Computed values

DFT (PBEsol) run on Sb2 Sn7 Te2 (space group R-3m) finished: shear modulus μ = 26 GPa, E-modulus = 66 GPa
r2SCAN meta-GGA run on Ca3Mg6Ge2Si3 (space group P63/m) finished: shear modulus μ = 42 GPa, E-modulus = 101 GPa
r²SCAN+rVV10 run on O4 S1 Th3 (space group R-3m) finished: shear modulus μ = 84 GPa, E-modulus = 214 GPa
r²SCAN+U run on Ag2 As1 Bi1 Ni2 O12 V2 (space group Cc) finished: shear modulus μ = 34 GPa, E-modulus = 91 GPa
DFT (PBEsol) run on intermetallic Cs7Ag4 (space group C2/m) finished: shear modulus μ = 2 GPa, E-modulus = 6 GPa
r²SCAN+rVV10 run on O8 Sb2 Te1 (space group P21/c) finished: shear modulus μ = 98 GPa, E-modulus = 239 GPa
r2SCAN meta-GGA run on Ca3Hf5N8 (space group R-3m) finished: shear modulus μ = 163 GPa, E-modulus = 388 GPa
r2SCAN meta-GGA run on HoScNi (space group Pnma) finished: shear modulus μ = 21 GPa, E-modulus = 57 GPa